(011) B2 Ba3 N4 surface (space group P2_12_12_1), alternative termination
functional: r²SCAN
remark: perhaps lowered by a distortion
E_surf: 0.87 J/m2

BaCaMgMoO6 (space group R3), (10-14) surface
functional: r²SCAN
E_surf: 1.16 J/m2

(331) As7 Mo6 Ni16 surface (space group Fm-3m), spin polarisation off
functional: r²SCAN
E_surf: 1.70 J/m2

(10-12) Ge5 Na3 O14 Ta1 surface (space group P321)
functional: r²SCAN
E_surf: 1.03 J/m2

(10-11) C2 Ga1 Hf3 surface (space group P6_3/mmc)
functional: r²SCAN
E_surf: 2.29 J/m2

(100) As1 Mg3 O16 S3 Sc1 surface (space group P-4m2)
functional: r²SCAN
E_surf: 0.44 J/m2

OsInGaAl (space group Pmn21), (111) surface
functional: r2SCAN+rVV10
remark: may be polar
E_surf: 1.59 J/m2

Al2GeO5 (space group C2/c), (001) surface
functional: r²SCAN
E_surf: 1.63 J/m2

(331) Ga2 Ir1 surface (space group Fm-3m)
functional: r²SCAN
E_surf: 1.19 J/m2

(023) In6 Ir1 Li9 Mg1 Pd7 surface (space group P2)
functional: r2SCAN+rVV10
E_surf: 1.15 J/m2

SrIr2As2 (space group I4/mmm), (103) surface
functional: r2SCAN+rVV10
E_surf: 0.85 J/m2

(210) Ba3 O4 Zn1 surface (space group P4/mmm)
functional: r²SCAN
E_surf: 0.62 J/m2

(10-14) Co1 Fe3 Zr2 surface (space group R-3m)
functional: r²SCAN
E_surf: 2.45 J/m2

Hf5Sb3 (space group P63/mcm), (10-12) surface
functional: r²SCAN
E_surf: 1.10 J/m2

(0001) In2 Se1 Te2 surface (space group R-3m)
functional: r²SCAN
E_surf: 0.04 J/m2

(11-20) Al26 Li12 Pt9 Si1 surface (space group P-3m1)
functional: r2SCAN+rVV10
E_surf: 1.12 J/m2